Simulation summary

With hybrid DFT (HSE06), we obtain for an iron-for-aluminum substitution in alpha-aluminium oxide (space group R-3c) (charge +2, spin 3/2, about C3 symmetry, nucleus: Al with 6 O at 1.85 to 1.95 Å, 3.3 Å from the atom with the most spin, mean of 3 alike) (remark: the isotropic part lacks core polarization) a smallest-magnitude principal component of A(²⁷Al) of -0.01 MHz, a ²⁷Al principal hyperfine constant A_ii (middle in magnitude) of -0.19 MHz and a largest-magnitude principal component of A(²⁷Al) of 2.05 MHz.
Calculations on a chlorine-for-nitrogen substitution in AlN (aluminium nitride) (charge -1, spin 1/2, about Cs symmetry, nucleus: Al with 3 N at 1.88 to 1.97 Å and 1 Cl at 2.36 Å, 2.94 Å from the atom with the most spin, mean of 2 alike) with hybrid DFT (HSE06) (remark: the isotropic part lacks core polarization) yield a smallest-magnitude principal component of A(²⁷Al) of 198 MHz, a ²⁷Al principal hyperfine constant A_ii (middle in magnitude) of 205 MHz and a largest-magnitude principal component of A(²⁷Al) of 252 MHz.